At the DD-r²SCAN level, F on O's site in alpha-Al2O3 (R-3c) (in its lowest form at each charge) (remark: not checked against measurements) shows a min eig(P_ij), elastic dipole tensor, q = +1, E_F − E_VBM = 0 (positive for expansion) of -2.2 eV, an intermediate principal component of the defect elastic dipole in charge state +1, Fermi energy at the valence-band maximum, positive for a defect that expands the host of 1.1 eV and an elastic dipole tensor, max. principal value (q = +1, E_F at VBM, > 0 for expansion) of 8.2 eV.

At the r2SCAN level, nickel at the Σ5 (210)[001] symmetric tilt grain boundary in fcc copper (substituting on the most compressed Cu site, one solute atom per 0.86 nm²) (remark: this method missed its lab check) shows a dopant or impurity segregation energy, bulk Cu substitutional site as zero (negative if trapped) of 0.00 eV.

According to r²SCAN+rVV10//rev-vdW-DF2, EtCp(ads) + O(ads) → cyclo[C(CH2CH2)CHCHCHCH](ads) + OH(ads) on Ru(10-11) (remark: the same calculation in rev-vdW-DF2 missed its lab check) has an activation barrier with respect to the separately adsorbed reactants of 1.57 eV.

At the LAK on r²SCAN geometries level, an O atom (bonded to 2 In and 1 Ga at 1.81 to 2.08 Å) in amorphous indium gallium oxide with an atomic In:Ga ratio of 1:5 (defect-free, quenched sample 1) (remark: such values missed their lab check; a learned potential made the glass) shows a ¹⁷O QCC (C_Q) of 4.44 MHz.